| Formula | Symmetry | Method | Result |
|---|---|---|---|
| Ni<sub>3</sub>OF<sub>5</sub> | P1 | HSE06 | calculated least direct gap 2.89 eV |
| NaGeH | P21/m | r²SCAN | field gradient Vzz (Na) -0.60 ×10²¹ V/m²; field gradient's asymmetry (Na) 0.37; quadrupole coupling size (Na) 1.50 MHz; highest NQR line (Na) 0.766 MHz; field gradient Vzz (Ge) -8.97 ×10²¹ V/m²; field gradient's asymmetry (Ge) 0.59 |
| Ni-Ru-Al compound Ni<sub>9</sub>RuAl<sub>2</sub> | P4/mmm | r²SCAN | interband ε2 (0.5 eV) 58; interband ε2 (0.75 eV) 54; interband ε2 (1 eV) 50; interband ε2 (1.25 eV) 49; interband ε2 (1.5 eV) 43; interband ε2 (2 eV) 27 |
| Ta-V-Pt compound Ta<sub>2</sub>VPt | Ama2 | r²SCAN | resistivity times mean free path along worst axis 23.8 ×10⁻¹⁶ Ω m² |
| Zr10In3Sb3 | P-62m | r²SCAN | colour CIELAB (L*) 78; colour CIELAB (a*) -5; colour CIELAB (b*) 10; colour CIELAB (C*) 11 |
| Sc4Co3Ni | P4/mmm | r²SCAN | states at the Fermi level 0.35 per eV per atom |
| MgZn2-type LuRe<sub>2</sub> | - | r²SCAN | colour CIELAB (L*) 83; colour CIELAB (a*) 1; colour CIELAB (b*) 6; colour CIELAB (C*) 6 |
| Y4RuAl | C2/c | r²SCAN | width of hyperbolic range 0.00 eV; mean interband ε2 from 800 to 2500 nm 34 |
| manganese neptunium oxide MnNpO<sub>4</sub> | Cmmm | r²SCAN+U | sizes of spin moments (with spin-orbit coupling, Mn) 3.79 μB; sizes of spin moments (with spin-orbit coupling, Np) 1.38 μB; net spin moment (with spin-orbit coupling) 5.91 μB per formula unit |
| lanthanum aluminum telluride La<sub>5</sub>Al<sub>2</sub>Te<sub>2</sub> | Cmce | r²SCAN+rVV10 | states at the Fermi level 0.67 per eV per atom |
| potassium yttrium magnesium sulfide KYMgS<sub>3</sub> | P2<sub>1</sub>/m | r²SCAN+rVV10 shifted to the HSE06 gap | refractive index at long wavelengths 2.03; electronic permittivity 4.11; refractive index at 589 nm 2.10; birefringence at long wavelengths 0.094; birefringence at 589 nm 0.111; Abbe number 19 |
| La-Y compound La<sub>2</sub>Y | R-3m | r²SCAN | site moments (La) 0.13 μB; site moments (Y) 0.39 μB |
| La<sub>2</sub>SiO<sub>4</sub>(CN<sub>2</sub>) | P-1 | r²SCAN | elastic constant (C45) 3.7 GPa; elastic constant (C46) 3.9 GPa; elastic constant (C56) 7.9 GPa |
| yttrium scandium germanide YScGe<sub>2</sub> | Pmc2<sub>1</sub> | r²SCAN | colour CIELAB (L*) 73; colour CIELAB (a*) -3; colour CIELAB (b*) -1; colour CIELAB (C*) 3 |
| CaRh3P2 | C2/m | r²SCAN | interband ε2 (0.5 eV) 37; interband ε2 (0.75 eV) 38; interband ε2 (1 eV) 34; interband ε2 (1.25 eV) 29; interband ε2 (1.5 eV) 28; interband ε2 (2 eV) 21 |
| barium silver ruthenium oxide Ba<sub>3</sub>AgRu<sub>2</sub>O<sub>9</sub> | P-3m1 | r²SCAN | largest spin moment within a sphere 1.23 μB |
| V-W-Cr-Rh compound VWCrRh<sub>9</sub> | R3m | r²SCAN | field gradient Vzz (Cr) 0.08 ×10²¹ V/m²; field gradient's asymmetry (Cr) 0.00; quadrupole coupling size (Cr) 0.286 MHz; highest NQR line (Cr) 0.143 MHz |
| C<sub>5</sub>H<sub>4</sub>NBr<sub>3</sub> | C2/m | r²SCAN+rVV10 | gap slope with pressure -96.0 meV/GPa; calculated gap slope with log volume 1.17 eV; calculated least direct gap slope with log volume 0.62 eV; hydrostatic bulk modulus 12.2 GPa |
| NpOBr<sub>2</sub> | Cm | r²SCAN+rVV10 | mean electron effective mass 7.70 electron masses |
| Cs<sub>2</sub>TeS<sub>4</sub> | C2/m | r²SCAN+rVV10 | energy above hull 3 meV/atom; cohesive energy 3.13 eV/atom; density 3.86 g/cm³; formation energy with spin-orbit coupling -0.787 eV/atom |
| RbLiPu2Se4 | Cmcm | r²SCAN+rVV10 | distance to the next valence band of its spin 0.00 eV |
| calcium gold aluminum silicide Ca<sub>3</sub>AuAl<sub>3</sub>Si<sub>2</sub> | P-62m | r²SCAN | mean Bader charge (Ca) 1.33 e; mean Bader charge (Au) -3.01 e; mean Bader charge (Al) 1.18 e; mean Bader charge (Si) -2.26 e |
| Ge<sub>2</sub>As<sub>2</sub>Se<sub>5</sub> | P-3m1 | r²SCAN+rVV10 | mean Bader basin volume (Ge) 17.2 Å³; mean Bader basin volume (As) 18.0 Å³; mean Bader basin volume (Se) 26.5 Å³ |
| NpO<sub>2</sub>(SeO<sub>3</sub>) | P2<sub>1</sub>/m | HSE06 | calculated least direct gap 3.42 eV |
| U-Ni-Ru compound UNi<sub>2</sub>Ru | P4/mmm | r²SCAN | field gradient Vzz (Ni) -5.27 ×10²¹ V/m²; field gradient's asymmetry (Ni) 0.13; quadrupole coupling size (Ni) 20.7 MHz; highest NQR line (Ni) 10.4 MHz; field gradient Vzz (Ru) -13.3 ×10²¹ V/m²; field gradient's asymmetry (Ru) 0.00 |
| La-Zr-Cu compound LaZr<sub>2</sub>Cu | P4mm | r²SCAN | mean Bader basin volume (La) 26.9 Å³; mean Bader basin volume (Zr) 22.8 Å³; mean Bader basin volume (Cu) 21.2 Å³ |
| barium strontium bismuth fluoride BaSrBiF<sub>2</sub> | I4mm | r²SCAN+rVV10 | interband ε2 (3 eV) 0.28; interband ε2 (5 eV) 7.6 |
| Zr-Ag compound Zr<sub>2</sub>Ag | Cmcm | r²SCAN | interband ε2 (0.5 eV) 70; interband ε2 (0.75 eV) 53; interband ε2 (1 eV) 42; interband ε2 (1.25 eV) 38; interband ε2 (1.5 eV) 31; interband ε2 (2 eV) 22 |
| MnSO3·3H2O | P212121 | r²SCAN+U+rVV10 | electrons per atom (filled shells, Mn 3d) 5.2; band centre from the valence band top (filled shells, Mn 3d) -1.99 eV; electrons per atom (filled shells, H 1s) 0.4; band centre from the valence band top (filled shells, H 1s) -8.14 eV; electrons per atom (filled shells, S 3p) 2.1; band centre from the valence band top (filled shells, S 3p) -5.55 eV |
| strontium nickel oxide Sr<sub>4</sub>NiO<sub>6</sub> | R-3c | r²SCAN+U | mean Bader basin volume (Sr) 16.4 Å³; mean Bader basin volume (Ni) 7.1 Å³; mean Bader basin volume (O) 14.0 Å³ |
| NaFePO<sub>4</sub> | Pnma | r²SCAN+U | nearest neighbours (P–O) 1.54 Å; nearest neighbours (Fe–O) 2.02 Å; nearest neighbours (Na–O) 2.27 Å |
| europium niobium fluoride EuNbF<sub>6</sub> | R-3m | r²SCAN | mean Bader basin volume (Eu) 19.0 Å³; mean Bader basin volume (Nb) 11.0 Å³; mean Bader basin volume (F) 17.5 Å³ |